Simulation summary

We ran r2SCAN+rVV10 on CuPt6Te (No. 225) and found that its enthalpy of formation is 0.03 eV per atom.

We ran r2SCAN meta-GGA on Y3Ir4Pb2 (I4/mmm) and found that its enthalpy of formation is -0.49 eV per atom.

When NaO6STa (No. 140) is calculated with r2SCAN meta-GGA, the enthalpy of formation is -2.25 eV per atom.

We ran r2SCAN+rVV10 on C2FeN2S2 (No. 12) and found that its enthalpy of formation is 0.11 eV per atom.

We ran r2SCAN meta-GGA on CoSn3 (No. 65) and found that its enthalpy of formation is 0.19 eV per atom.

We ran r2SCAN meta-GGA on O13Ru4Tl4 (No. 216) and found that its enthalpy of formation is -1.05 eV per atom.

When Ca7MnO32TaW7 (No. 1) is calculated with r2SCAN+U+rVV10, the enthalpy of formation is -2.76 eV per atom.

When B2CPa (No. 141) is calculated with r2SCAN meta-GGA, the enthalpy of formation is -0.52 eV per atom.